Calculated properties

compound  symmetry  system  theory  result
tetragonal Ti2Ta2Co5Ni  P4/mmm  -  SevenNet-0 (machine-learned potential)  lowest q = 0 optical phonon frequency ν_opt (minus sign if imaginary) 50.20 cm-1
CaPbF4  R-3m  -  SevenNet-l3i5 (machine-learned potential)  lowest q = 0 optical phonon frequency ν_opt (minus sign if imaginary) 83.87 cm-1
orthorhombic NaIO2F2  Cmcm  -  GGA-PBEsol  lowest q = 0 optical phonon frequency ν_opt (minus sign if imaginary) 44.21 cm-1; orientationally averaged electronic relative permittivity ε_r,∞ 2.803; n_∞ (orientational average) 1.674
cubic Zr3Ag  Pm-3m  (001) biaxial strain, ε = -1%  GGA-PBEsol  lowest q = 0 optical phonon frequency ν_opt (minus sign if imaginary) 106.7 cm-1